{"compound": "gas-phase oxidative addition Ir(EtCp) + SiH2Cl2 → Ir(SiH2Cl)(EtCp)Cl", "method": "r²SCAN-D4//ωB97X-D3(BJ)", "remark": "the same calculation in ωB97M-V missed its lab check on transition metals' reaction enthalpies; strong spin-orbit coupling is left out", "H(products) − H(reactants) at 298 K [kJ mol⁻¹]": -328.5}
{"compound": "gas-phase reaction CH3CH(CH3)NCCHNC(CH3)CH3 → CH3C(CH3)NCH + CH3CH(CH3)NC", "method": "rev-vdW-DF2//PBE0-D3(BJ)", "remark": "not checked against measurements", "298 K enthalpy of reaction [kJ mol⁻¹]": 187.1}
{"compound": "gas-phase reaction Ag(OEt) → Ag(OH) + C2H4", "method": "PBE0-D3(BJ)", "remark": "not checked against measurements", "molar enthalpy of reaction, Δ_rH_m, at 298 K [kJ mol⁻¹]": 70.9, "entropy change of the reaction at 298 K and 1 bar [J/(mol K)]": 145}
{"compound": "gas-phase reaction SiH3N(C(CH3)(NCH(CH3)2))(CH(CH3)2) → SiHN(C(CH3)(NCH(CH3)2))(CH(CH3)2) + H2", "method": "rev-vdW-DF2//PBE0-D3(BJ)", "remark": "not checked against measurements", "298 K enthalpy of reaction [kJ mol⁻¹]": 83.1}
{"compound": "the gas-phase abstraction BBr3 + CH3 → BBr2 + CH3Br", "method": "ωB97M-V//ωB97X-D3(BJ)", "H(products) − H(reactants) at 298 K [kJ mol⁻¹]": 125.5, "ΔG of reaction at 100 °C and 1 bar [kJ mol⁻¹]": 118.2, "ΔG of reaction at 200 °C and 1 bar [kJ mol⁻¹]": 116.7, "ΔG of reaction at 300 °C and 1 bar [kJ mol⁻¹]": 115.4, "ΔG of reaction at 400 °C and 1 bar [kJ mol⁻¹]": 114.2}
{"compound": "gas-phase reaction SiHCl3 → SiHCl2 + Cl", "method": "PBE0-D3(BJ)", "remark": "not checked against measurements", "298 K enthalpy of reaction [kJ mol⁻¹]": 449.8, "ΔrS(298 K, 1 bar) [J/(mol K)]": 147}
{"compound": "gas-phase reaction MoCpEt(CO)3 + NH3 → MoCp(NH2)(CO)3 + C2H6", "method": "PBE0-D3(BJ)", "remark": "not checked against measurements", "molar enthalpy of reaction, Δ_rH_m, at 298 K [kJ mol⁻¹]": -2.7, "entropy change of the reaction at 298 K and 1 bar [J/(mol K)]": 9}
{"compound": "the gas-phase reaction Y(OEt)3 → Y(OH)(OEt)2 + C2H4", "method": "PBE0-D3(BJ)", "remark": "not checked against measurements", "molar enthalpy of reaction, Δ_rH_m, at 298 K [kJ mol⁻¹]": 71.8, "entropy change of the reaction at 298 K and 1 bar [J/(mol K)]": 157}
{"compound": "the gas-phase oxidative addition Rh(EtCp)(CO) + Si2H6 → Rh(EtCp)(SiH3)2(CO)", "method": "PBE0-D3(BJ)//ωB97X-D3(BJ)", "remark": "the same calculation in ωB97M-V missed its lab check on transition metals' reaction enthalpies", "H(products) − H(reactants) at 298 K [kJ mol⁻¹]": -263.1}
{"compound": "the gas-phase reaction GaCl2(NHEt) → GaCl2(NH2) + C2H4", "method": "ωB97M(2)//PBE0-D3(BJ)", "remark": "not checked against measurements", "molar enthalpy of reaction, Δ_rH_m, at 298 K [kJ mol⁻¹]": 70.0}
{"compound": "the gas-phase reaction AlH2(CH3) → AlH(CH3) + H", "method": "CCSD(T)//PBE0-D3(BJ)", "remark": "not checked against measurements", "298 K enthalpy of reaction [kJ mol⁻¹]": 356.1}
{"compound": "gas-phase protolysis Rh(cod)Cp + CH3OH → Rh(CH3O)(cod) + CpH", "system": "cod: 1,5-cyclooctadiene", "method": "ωB97M-V//ωB97X-D3(BJ)", "remark": "this method missed its lab check on transition metals' reaction enthalpies", "H(products) − H(reactants) at 298 K [kJ mol⁻¹]": 162.0, "ΔG of reaction at 100 °C and 1 bar [kJ mol⁻¹]": 158.2, "ΔG of reaction at 200 °C and 1 bar [kJ mol⁻¹]": 157.0, "ΔG of reaction at 300 °C and 1 bar [kJ mol⁻¹]": 155.9, "ΔG of reaction at 400 °C and 1 bar [kJ mol⁻¹]": 154.7}
{"compound": "gas-phase reaction Ir(acac)(CO)2 → Ir(CO)2 + acac", "system": "acac: acetylacetonate", "method": "rev-vdW-DF2//PBE0-D3(BJ)", "remark": "not checked against measurements; spin-orbit coupling is treated only roughly", "298 K enthalpy of reaction [kJ mol⁻¹]": 447.6}
{"compound": "ligand-exchange pathway from Rh(CH2CHCH2)3 + BH3 to RhH(CH2CHCH2)2 + BH2CH2CHCH2 in the gas phase", "method": "PW6B95-D3(BJ)//ωB97X-D3(BJ)", "remark": "not checked against measurements", "H(products) − H(reactants) at 298 K [kJ mol⁻¹]": 0.4}
{"compound": "reaction Al(CH3)3(g) + SiH2Cl2(g) → Al(SiHCl2)(CH3)2(g) + CH4(g)", "method": "CCSD(T)//ωB97X-D3(BJ)", "remark": "not checked against measurements", "H(products) − H(reactants) at 298 K [kJ mol⁻¹]": -6.0}
{"compound": "ligand-exchange pathway from Ga(C2H5)3 + SiH2Cl2 to Ga(C2H5)2Cl + SiH2ClCH2CH3 in the gas phase", "method": "PBE0-D3(BJ)//ωB97X-D3(BJ)", "remark": "not checked against measurements", "H(products) − H(reactants) at 298 K [kJ mol⁻¹]": -74.1}
{"compound": "gas-phase reaction W(OiPr)6 + H2O → W(OH)(OiPr)5 + iPrOH", "method": "r²SCAN-D4//PBE0-D3(BJ)", "remark": "not checked against measurements", "molar enthalpy of reaction, Δ_rH_m, at 298 K [kJ mol⁻¹]": 20.5}
{"compound": "gas-phase protolysis IrCp(CO)2 + HCl → IrCl(CO)2 + CpH", "method": "CCSD(T)//ωB97X-D3(BJ)", "remark": "the same calculation in ωB97M-V missed its lab check on transition metals' reaction enthalpies", "H(products) − H(reactants) at 298 K [kJ mol⁻¹]": 107.2}
{"compound": "gas-phase reaction WOF4 → WOF3 + F", "method": "PBE0-D3(BJ)", "298 K enthalpy of reaction [kJ mol⁻¹]": 526.1, "ΔrS(298 K, 1 bar) [J/(mol K)]": 166}
{"compound": "gas-phase reaction Ti(iPr)(OMe)3 → TiH(OMe)3 + propene", "method": "PBE0-D3(BJ)", "remark": "not checked against measurements", "molar enthalpy of reaction, Δ_rH_m, at 298 K [kJ mol⁻¹]": 123.5, "entropy change of the reaction at 298 K and 1 bar [J/(mol K)]": 162}
{"compound": "gas-phase abstraction Ni(tmeda)Cl2 + CH3 → Ni(CH3N(CH2)CH2CH2N(CH3)CH3)Cl2 + CH4", "system": "tmeda: tetramethylethylenediamine", "method": "PW6B95-D3(BJ)//ωB97X-D3(BJ)", "remark": "the same calculation in ωB97M-V missed its lab check on transition metals' reaction enthalpies; spin-contaminated", "H(products) − H(reactants) at 298 K [kJ mol⁻¹]": -104.3}
{"compound": "the gas-phase reaction Al(C2H5)2(hfac) → AlH(C2H5)(hfac) + C2H4", "system": "hfac: hexafluoroacetylacetonate", "method": "optB88-vdW//PBE0-D3(BJ)", "remark": "not checked against measurements", "298 K enthalpy of reaction [kJ mol⁻¹]": 116.0}
{"compound": "gas-phase reaction Si(CH3)3(NHSi(CH3)3) + Si(O)(OSiH3)2 → Si(CH3)3(NHSi(OSiH3)2(OSi(CH3)3))", "system": "second reactant: a molecular model of a silanone, which is an Si=O; surface modeled: silica", "method": "PBE0-D3(BJ)//ωB97X-D3(BJ)", "remark": "not checked against measurements", "H(products) − H(reactants) at 298 K [kJ mol⁻¹]": -341.6}
{"compound": "gas-phase reaction Zr(NMe2)3(OiPr) → ZrH(NMe2)3 + Me2CO", "method": "PBE0-D3(BJ)", "remark": "not checked against measurements", "molar enthalpy of reaction, Δ_rH_m, at 298 K [kJ mol⁻¹]": 220.1, "entropy change of the reaction at 298 K and 1 bar [J/(mol K)]": 164}
{"compound": "gas-phase reaction HCl + Si(OCH3)(OSiH3)3 → CH3OH + SiCl(OSiH3)3", "system": "second reactant: a molecular model of a methoxy group; surface modeled: silica", "method": "r²SCAN-D4//ωB97X-D3(BJ)", "remark": "not checked against measurements", "H(products) − H(reactants) at 298 K [kJ mol⁻¹]": 18.4}
{"compound": "gas-phase reaction SiBr2I2 → SiBr2I + I", "method": "PBE0-D3(BJ)", "298 K enthalpy of reaction [kJ mol⁻¹]": 272.9, "ΔrS(298 K, 1 bar) [J/(mol K)]": 147}
{"compound": "gas-phase reaction Si(OMe)4 + H2O → Si(OH)(OMe)3 + MeOH", "method": "r²SCAN-D4//PBE0-D3(BJ)", "remark": "not checked against measurements", "molar enthalpy of reaction, Δ_rH_m, at 298 K [kJ mol⁻¹]": 2.3}
{"compound": "gas-phase reaction HfI4 + Si(OCH3)(OSiH3)3 → Hf(OSi(OSiH3)3)I3 + CH3I", "system": "second reactant: a molecular model of a methoxy group; surface modeled: silica", "method": "ωB97M-V//ωB97X-D3(BJ)", "remark": "not checked against measurements", "H(products) − H(reactants) at 298 K [kJ mol⁻¹]": -81.4, "ΔG of reaction at 100 °C and 1 bar [kJ mol⁻¹]": -70.5, "ΔG of reaction at 200 °C and 1 bar [kJ mol⁻¹]": -68.2, "ΔG of reaction at 300 °C and 1 bar [kJ mol⁻¹]": -66.1, "ΔG of reaction at 400 °C and 1 bar [kJ mol⁻¹]": -64.1}
{"compound": "the gas-phase reaction Zn(OtBu)2 → Zn(OH)(OtBu) + Me2C=CH2", "method": "CCSD(T)//PBE0-D3(BJ)", "remark": "not checked against measurements", "molar enthalpy of reaction, Δ_rH_m, at 298 K [kJ mol⁻¹]": 63.7}
{"compound": "gas-phase oxidative-addition pathway from CuCl + CH4 to CuH(CH3)Cl", "method": "PBE0-D3(BJ)//ωB97X-D3(BJ)", "remark": "the same calculation in ωB97M-V missed its lab check on transition metals' reaction enthalpies; a species has a lower, rearranged form", "H(products) − H(reactants) at 298 K [kJ mol⁻¹]": 241.0}
{"compound": "formation of NbCl4 and CH3Cl from NbCl5 and CH3 via gas-phase abstraction", "method": "PW6B95-D3(BJ)//ωB97X-D3(BJ)", "remark": "the same calculation in ωB97M-V missed its lab check on transition metals' reaction enthalpies", "H(products) − H(reactants) at 298 K [kJ mol⁻¹]": -72.9}
{"compound": "ligand-exchange pathway from NbBr5 + AlCl3 to NbBr4Cl + AlBrCl2 in the gas phase", "method": "CCSD(T)//ωB97X-D3(BJ)", "remark": "not checked against measurements", "H(products) − H(reactants) at 298 K [kJ mol⁻¹]": 3.3}